tetragonal Bi2AuSr (P4/nmm), (100) surface plane, film thickness 9.5 Å by PBEsol -> γ_surf 0.5 J m⁻²
tetragonal Al2InLa9 (P4/mmm), Y(La) (site 3 of 4), 1-in-18 replacement by PBEsol -> substitutional energy 0.1 eV